Calculated properties

We ran RPBE on the neutral point defect Li_i in 1T-LiTiS2 (36-site supercell, all Δμ = 0 relative to the elemental phases) (remark: doubtful: it includes the strain energy of another functional's geometry) and found that its defect formation energy is 0.42 eV.
When the neutral point defect V_Ge in Heusler FeCo2Ge (32-site supercell, all Δμ = 0 relative to the elemental phases) is calculated with GGA-PBEsol, the defect formation energy is 1.96 eV.